Calculated properties

## InZn3ScO6 [R3m, No. 160], at 4 GPa
DFT-r2SCAN results
dilatation ΔV/V: -2.433 %

## Pt6YSb [P4/mmm, No. 123]
optPBE-vdW results
D(E) averaged from about 0.2 eV below to about 0.2 eV above EF: 0.459 states/eV per atom